DFT results

underdense amorphous InGaZnO₄ of density 4.75 g/cm³, O atom (neighbours Zn at 1.98 Å (which has 4 O), Zn at 1.98 Å (4 O), In at 2.05 Å (4 O); 2.66 Å from the defect) at interstitial H (charge -1; as H on metal; nearest metals Ga at 1.6 Å, In at 2.3 Å, Zn at 2.7 Å, Ga at 3.0 Å and Ga at 3.0 Å) by r2SCAN ΔSCF (remark: not checked against measurements; a learned potential made the glass; usually not the lowest form at this charge; includes a lasting rearrangement of the glass; without the cell's charged background, about 0.2 eV higher per unit of positive charge) => O 1s core-level binding energy shift relative to the O average in the defect-free film -0.90 eV